crystal & symmetry & case & functional & result \\
\hline
PdPtSi$_2$ & P2$_1$/m & - & PBEsol & lattice parameter along the a axis 5.545 Å; lattice constant b 3.550 Å; lattice parameter c 5.985 Å \\
SnMgN$_2$ & P3m1 & (11$\bar{2}$0) face, t$_{film}$ = 6.8 Å & HSE06 & ionization energy 5.90 eV \\